DFT results

We ran PBE on a (010)-oriented surface of monoclinic HfO2 (5.2 Å thick film) and found that its ionization energy is 3.84 eV.

When a (11-20)-oriented surface of ordered Ge0.25Si0.75 in R3m, no. 160 (H-terminated 5.8 Å slab) is calculated with PBE, the ionization energy is 4.78 eV.